Computed values

| Compound | Method | Remark | log10 k∞ (s⁻¹), upper bound, 200 °C | log10 k∞ (s⁻¹), upper bound, 300 °C | log10 k∞ (s⁻¹), upper bound, 400 °C |
|---|---|---|---|---|---|
| gas-phase reaction Ta(NtBu)(OEt)3 → Ta(NtBu)(OEt)2 + OEt | a collision-limit estimate on ωB97M-V//PBE0-D3(BJ) | not checked against measurements | -30.1 | -21.1 | -14.8 |